formula; space group; case; method; remark; result
Cu3Fe6PdRu2; P4/mmm; -; r2SCAN meta-GGA; -; "density of states within about 0.4 eV of the Fermi level 0.778 states/eV per atom; spin polarisation near the Fermi level -34.68 %; largest spin moment on one atom 3.143 μB"
Ge2MnOS6Sr2; P-42_1m; spins alternating (100) planes; EV93; -; magnetic moment 0.0 μB per atom
Lu3MgRh3Zn2; Amm2; -; PET-MAD-S 1.6 (machine-learned potential); -; bulk modulus 104 GPa
ordered Sc0.75Al0.25N; P2/m; +1.5% biaxial strain in the (100) plane; HSE06 hybrid DFT; -; calculated smallest direct gap 1.245 eV
FeHf3Ir2; P4/mmm; +1.2% biaxial strain in the (001) plane; SOGGA; -; "spin polarisation near the Fermi level 24.93 %; largest spin moment on one atom 0.860 μB; energy relative to the unstrained cell 2.426 meV/atom; mean in-plane stress, positive in tension 2.888 GPa"
C10H6Te2; P-1; -; r2SCAN+D3(BJ); -; hole mass (harmonic mean over directions) 1.836 m_e
Ag7Zn3; C2/m; -; r2SCAN meta-GGA; -; volume 16 Å³ per atom
Mg2Pt4AlGa3; C2; -; r2SCAN meta-GGA; -; volume 17 Å³ per atom
AuF5Pb; P-1; -; SevenNet-0 (machine-learned potential); doubtful: it relaxed to a cell whose proportions differ from the given one's by over 8%; lowest optical phonon at the zone centre (negative if imaginary) 43.94 cm⁻¹
CsPo; Pbam; +1% biaxial strain in the (001) plane; DD-r2SCANH; -; calculated band gap 1.6 eV
AlB2GaP4; P3m1; -; HSE12; -; calculated smallest direct gap 1.702 eV
In2GeS; Cm; -; HSE06 hybrid DFT; -; calculated band gap 0.0 eV
Ti5Cr; Cmmm; +3% shear strain between [001] and [010]; WC; -; density of states within about 0.2 eV of the Fermi level 1.282 states/eV per atom
Cu3O4Sn; Amm2; -; DFT (PBEsol); -; "density of states within about 0.4 eV of the Fermi level 0.577 states/eV per atom; energy relative to the I-42m order 11.32 meV/atom"
AgBiSr2; P4/mmm; started as P4/mmm (form 2); PET-OMAD-S (machine-learned potential); -; volume 31 Å³ per atom
BaMg2O7Si2; C2/c; +3% biaxial strain in the (001) plane; DFT (PBEsol); -; lowest optical phonon at the zone centre (negative if imaginary) 45.98 cm⁻¹